First-principles data

At the r2SCAN level, AuIn3O6 (space group #2) shows a formation enthalpy of -1.40 eV/atom.

According to r2SCAN, BaC2O4·H2O (space group C2/m) has a formation enthalpy of -1.70 eV/atom.